| Crystal | Method | Minimum bond length from adsorbed-species carbon to surface ruthenium [Å] | Minimum bond length from adsorbed-species oxygen to surface ruthenium [Å] | Maximum C–H bond distance in the adsorbate [Å] | Intramolecular C–C bond length of the adsorbed species [Å] | Internal C-O bond length of the adsorbate [Å] |
|---|---|---|---|---|---|---|
| CH2CO/Ru(10-11) | rev-vdW-DF2 | 2.05 | 2.10 | 1.10 | 1.42 | 1.37 |